First-principles data

ωB97M-V/SMD//B3LYP-D4 gives the fifth transition state in the aqueous cleavage of the Ge-O bond of Ge(OH)2F-OSiH3 (a cluster model of SiGe's oxide) by HF with H3O⁺ (3 further explicit waters, etchant at 1 mol/L, its parts already together, associative path; at this point: H transfer) a Wiberg bond order (WBO) of the germanium–oxygen bond to the leaving group of 0.45, a net atomic charge of the germanium centre from intrinsic atomic orbitals of 1.80 e and an IAO-derived partial atomic charge on the O being displaced of -0.83 e. ωB97M-V/SMD//B3LYP-D4 predicts that the fifth intermediate in the aqueous cleavage of the Ge-O bond of GeF3-OGe(OH)3 (a cluster model of GeO2) by H2O2 (keeping its O-O bond) (3 further explicit waters, etchant at 1 mol/L, associative path; at this point: adduct) has a Wiberg bond order (WBO) of the germanium–oxygen bond to the leaving group of 0.33, a net atomic charge of the germanium centre from intrinsic atomic orbitals of 1.81 e and an IAO-derived partial atomic charge on the O being displaced of -0.78 e. ωB97M-V/SMD//B3LYP-D4 predicts that the 1st TS of Ge-O scission in GeO₂ wet etching (etchant HF, water solvent, cluster model GeCl₂(OH)-OGeH₃) (3 further explicit waters, etchant at 1 mol/L, associative path; at this point: Ge-F forms and 2 H transfers) has a Wiberg bond order (WBO) of the germanium–oxygen bond to the leaving group of 0.79, a net atomic charge of the germanium centre from intrinsic atomic orbitals of 1.43 e, an IAO-derived partial atomic charge on the O being displaced of -0.90 e and a Wiberg bond index of the forming Ge–F bond of 0.14. ωB97M-V/SMD//B3LYP-D4 gives the first transition state in the aqueous cleavage of the Ge-O bond of Ge(OH)3-OGe(OH)3 (a cluster model of GeO2) by HF2⁻ with NH4⁺ (3 further explicit waters, etchant at 1 mol/L, its parts already together, associative path; at this point: Ge-F forms) a Wiberg bond order (WBO) of the germanium–oxygen bond to the leaving group of 0.74, a net atomic charge of the germanium centre from intrinsic atomic orbitals of 1.76 e, an IAO-derived partial atomic charge on the O being displaced of -0.94 e and a Wiberg bond index of the forming Ge–F bond of 0.16.